First-principles data

| Compound | Space group | System | Functional | Remark | Result |
|---|---|---|---|---|---|
| ordered Sn$_{0.125}$Ge$_{0.125}$Si$_{0.75}$ | R3, #146 | - | PET-OMat-S (machine-learned potential) | - | formation energy 0.19 eV per atom |
| RhPtAs (rhodium platinum arsenide) | F$\bar{4}$3m, #216 | - | r²SCAN | - | formation energy -0.34 eV per atom |
| rhombohedral AlCl₃ | R3̄, rhombohedral | at p = 1.5 GPa | vdW-DF2 | - | lowest optical phonon at the zone centre (negative if imaginary) 118.8 cm⁻¹ |
| ordered Sn$_{0.375}$Ge$_{0.625}$ | P$\bar{4}$m2, #115 | (110) plane strained biaxially by -1.5% | PET-MAD-S 1.6 (machine-learned potential) | - | lowest optical phonon at the zone centre (negative if imaginary) 44.82 cm⁻¹ |
| Cs2MgGeCl6 | Fm-3m | on the lattice of Cs2CdGeCl6 | PET-MAD-S 1.6 (machine-learned potential) | without LO-TO splitting | highest zone-center phonon frequency 258 cm⁻¹ |
| Ti$_{2}$P (titanium phosphide) | P$\bar{6}$2m, #189 | - | MS-B86bl | - | density of states within about 0.2 eV of the Fermi level 1.037 states/eV per atom |
| TmBi$_{2}$S$_{4}$Br | P4/mmm, #123 | - | PBEsol | - | formation energy -0.82 eV per atom |
| Li$_{2}$BiSbSe$_{4}$ | P2/m, #10 | - | HSE06 | - | formation energy -0.71 eV per atom |